{"compound": "Ti2W7N10", "space_group": "P4/mmm", "method": "r2SCAN", "ΔEf [eV/atom]": -0.76}
{"compound": "monoclinic Cd₃₀SnSe₂₁S₁₁", "space_group": "No. 8", "method": "r²SCAN+rVV10", "ΔEf [eV/atom]": -0.71}